First-principles data

Q: What does HSE06 on r2SCAN geometries give for an O atom (bonded to 1 In, 1 Ga and 1 Zn at 1.85 to 2.03 Å) in InGaZnO₄ (amorphous, quench rate = 270 K/ps) (defect-free, quenched sample 1) (remark: such values missed their lab check; a learned potential made the glass)?
A: The ¹⁷O quadrupolar coupling constant C_Q is 4.44 MHz.